First-principles data

[DFT (r2SCAN)] Ga2AlBSb4 (P3m1): formation energy = 0.04 eV/atom
[RPA@r2SCAN] SnGeCO6 (P312): formation energy = -0.93 eV/atom